Calculated properties

Task: estimate the DFT (PBE) result for LiTaO3 [C2/c, #15] (-2% biaxial strain in the (100) plane) (remark: doubtful).
Answer: directionally averaged hole effective mass (harmonic mean) 1.899 m_0

Task: estimate the DFT (PBEsol) result for alpha-Mg3Sb2 (-0.75% biaxial strain in the (0001) plane).
Answer: min. optical phonon freq. at Γ (imag. as negative) 76.79 1/cm

Q: What does PET-MAD-S 1.6 (machine-learned potential) give for Al5NP2As2 [R3m, #160]?
A: The cell volume per atom is 19.3 Å³/atom.

Task: estimate the DFT (PBE) result for FeCo2Te4 [C2/m, #12] (at 5 GPa).
Answer: cell volume per atom 18.7 Å³/atom

Q: What does PBE+D3(BJ) give for PdPt3Te4 [Cm, #8] (+2% biaxial strain in the (010) plane, other dimensions held)?
A: The theoretical bandgap is 0.00 eV.

Task: estimate the WC result for wurtzite BP.
Answer: theoretical bandgap 0.95 eV
Experiment gives BP (zinc blende, F-43m) a band gap of 2.0 eV.

Q: What does PET-OMat-S (machine-learned potential) give for CaMn2Se3 [P-3m1] (remark: not the ground state)?
A: The cell volume per atom is 22.3 Å³/atom.

Task: estimate the DFT (PBEsol) result for Ag3Cu3Sn2 [P-6m2, #187] (+2.4% uniaxial strain along [1-100], other dimensions held).
Answer: density of states within about 0.2 eV of the Fermi energy 0.266 states/eV per atom, strain energy per atom 3.854 meV per atom and uniaxial stress (+ tensile, − compressive) 3.168 GPa

Q: What does DFT (PBE) give for B2 NiAl?
A: The ρ_calc is 5.868 g/cm3, the mean nearest-neighbor separation is 2.507 Å, the a-axis lattice constant is 2.894 Å and the ⟨d⟩ from the Ni site to its 8 NNs is 2.507 Å.
Experiment gives it a density of 5.9 g/cm³ (B2) and a = 2.88 Å (CsCl type, 298 K).

Task: estimate the HSE06@PBE result for In2Sn2O7 [Fd-3m, #227] (at 6 GPa).
Answer: theoretical min. direct gap 2.192 eV

Q: What does r2SCAN meta-GGA give for CsLiCdF4 [P4/mmm]?
A: The theoretical bandgap is 3.77 eV.

Task: estimate the GFN1-xTB (tight binding) result for B2NAs [P-4m2, #115] (-1% biaxial strain in the (110) plane).
Answer: strain energy per atom 2.706 meV per atom and average in-plane stress (tensile positive) -4.586 GPa

Task: estimate the PET-MAD-S 1.6 (machine-learned potential) result for RuAl2 [P4/mmm, #123].
Answer: cell volume per atom 16.6 Å³/atom

Task: estimate the AM05 result for Ni4AgCuSn2 [R-3m, #166] (+0.75% uniaxial strain along [0001]).
Answer: density of states within about 0.2 eV of the Fermi energy 0.524 states/eV per atom

Q: What does DFT (PBE) give for Co3InSnS2 [R-3m, #166] (+0.75% shear strain between [11-20] and [0001])?
A: The theoretical min. direct gap is 0.384 eV.

Q: What does revTPSS give for Nd2ZnTiO6 [P4/mmm] (remark: doubtful: the cells may be in different spin or electronic states, so their differences needn't come from the stated change)?
A: The net magnetization is 0.62 μ_B/atom.